Computed values

compound & case & theory & remark & result \\
\hline
rutile SnO$_2$(110) with 4.7 nm⁻² terminal OH and 4.7 nm⁻² bridging OH & reaction O-H* + MoCl5 → O-MoCl4* + HCl at a full inhibitor layer of (dimethylamino)trimethylsilane (bound by SiMe3(NMe2) + H* → SiC3H9* + C2H7N; 2.3 per nm²), less one molecule per cell,, A = 1.29 nm², P = 10 Pa & transition-state theory on optB88-vdW//r2SCAN+rVV10 & not checked against measurements; sensitive to the slab's thickness; with estimated vibrations & activation energy for reaction out of the adsorbed state from the Arrhenius equation at 400 °C 0.86 eV; log10[k(400 °C)/s⁻¹] for the adsorbed precursor state reacting 6.7; log10 of the reverse rate constant in s⁻¹ at 400 °C 5.2; log10 k in s⁻¹ for the product desorption step at 400 °C 13.0; log10 γ (γ = reaction probability per collision) at 400 °C -0.3 \\
clean TiN(100) & reaction [C6H6O3P]* + Ru(tmm)(CO)3 → [C6H6O3P]Ru(tmm)(CO)2* + CO (Ru(tmm)(CO)3 = tricarbonyl(trimethylenemethane)ruthenium) at a full inhibitor layer of phenylphosphonic acid (bound by PhPO3H2 → PC6H6O3* + ½ H2; 4.5 per nm²), A = 1.78 nm², P = 10 Pa & transition-state theory on r2SCAN+rVV10 & not checked against measurements; from a constrained structure, not a true saddle; its electronic state is in doubt; with estimated vibrations & log10(ν / s⁻¹) of the reaction out of the adsorbed state at 250 °C 11.3; log10[k(250 °C)/s⁻¹] for the adsorbed precursor state reacting -42.4 \\
clean tungsten (110) surface & reaction [C4H9S]* + Hf(NEtMe)4 → NEtMe* + [C4H9S]Hf(NEtMe)3 (Hf(NEtMe)4 = tetrakis(ethylmethylamido)hafnium) at a full inhibitor layer of butanethiol (bound by BuSH → C4H9S* + ½ H2; 6.1 per nm²), less one molecule per cell,, 1.48 nm² surface unit cell & optB88-vdW//r2SCAN+rVV10 & not checked against measurements; from a constrained structure, not a true saddle; the reference layer relaxed to a lower form & ΔE$_{TS}$ (vs. separated reactants) 7.12 eV; E$_a$ from the adsorbed state 8.08 eV \\
clean copper (100) surface & reaction HfCp(NMe2)3 → Hf(C5H5)(NMe2)2* + NMe2* (HfCp(NMe2)3 = (cyclopentadienyl)tris(dimethylamido)hafnium), 1.01 nm² surface unit cell & optB88-vdW//r2SCAN+rVV10 & r2SCAN+rVV10 missed its lab check on barriers; crowded by its periodic images & ΔE$_{TS}$ (vs. separated reactants) -0.63 eV \\
bare (100)-oriented Ge surface reconstructed into a p(2×2) pattern of tilted dimers & reaction Ge2H6 → GeH3* + GeH3*, A = 1.28 nm², P = 10 Pa & transition-state theory on HSE06-D3(BJ)//r2SCAN+rVV10 & r2SCAN+rVV10 missed its lab check on sticking probabilities; a lower path may exist; an approximate top, which may be no true saddle & log10 of the net rate per site in s⁻¹ at 150 °C, for this reaction in the absence of competing ones 2.8; log10 of the net rate per site in s⁻¹ at 250 °C, for this reaction in the absence of competing ones 2.3; log10 of the net rate per site in s⁻¹ at 350 °C, for this reaction in the absence of competing ones 2.0; log10 of the net rate per site in s⁻¹ at 450 °C, for this reaction in the absence of competing ones 1.8 \\
Si(100)-(2×1), with one H on each dimer atom, carrying the product of Mo(C6H6)2 → Mo(C6H6)* + C6H6 & reaction Mo(C6H6)* + H2 → Mo(H2)* + C6H6 (with further changes of bonds, with the co-reactant's H-H bond parted), 1.18 nm² surface unit cell & HSE06-D3(BJ)//r2SCAN+rVV10 & not checked against measurements; a lower path may exist; other bonds change too; the precursor's own reaction is doubtful; the products lie above the transition state; the reference surface isn't in its lowest form; the reference surface relaxed to a lower form; the saddle covers only an earlier part of the step & ΔE$_{TS}$ (vs. separated reactants) 0.17 eV \\
non-crystalline SiO$_2$ with 4.1 surface OH groups per square nanometer & bis(hexafluoroacetylacetonato)copper adsorbed on a full inhibitor layer of (dimethylamino)trimethylsilane (bound by SiMe3(NMe2) + H* → SiC3H9* + C2H7N; 2.8 per nm²), 1.45 nm² surface unit cell & rev-vdW-DF2//r2SCAN+rVV10 & not checked against measurements; crowded by its periodic images; one patch of a glass that a learned potential made; the slab has a lower form & adsorption energy of the intact molecule, negative when bound -0.69 eV \\
bare Co(0001) & reaction CoCp(CO)2 → Co(C5H5)(CO)* + CO* (CoCp(CO)2 = dicarbonyl(cyclopentadienyl)cobalt) at a full inhibitor layer of aniline (bound by aniline → C6H6N* + ½ H2; 2.0 per nm²), 1.47 nm² cell & rev-vdW-DF2//r2SCAN+rVV10 & not checked against measurements; the inhibitors move aside, over an unknown barrier; the top may be a constrained point on the way into the layer & ΔE$_{TS}$ (vs. separated reactants) -0.32 eV; ΔE$_{TS}$ = E$_{TS}$(with inhibitor) − E$_{TS}$(without inhibitor), best site on each surface 2.07 eV \\